In the lab, Co2O3 (phase not stated) shows a density of 5.18 g/cm³ (given as specific gravity). Within r²SCAN, orthorhombic cobaltic oxide (Co2O3) [Pbcn, No. 60] is found to have a theoretical density of 6.76 g cm⁻³, a decomposition energy (negative if stable) of 43 meV atom⁻¹ and an E_coh per atom of 4.88 eV/atom.